Formula	Space group	System	Functional	Result
CeBaAs2	R-3m	temperature: 600, bands: hse06, carriers: holes, doping: 19	r2SCAN's bands fitted to HSE06's (with spin-orbit coupling)	E_g used (HSE06+SOC) 0.92 eV
Sr9Y2O12	P-3m1	-	r2SCAN+rVV10	bulk modulus B 107 GPa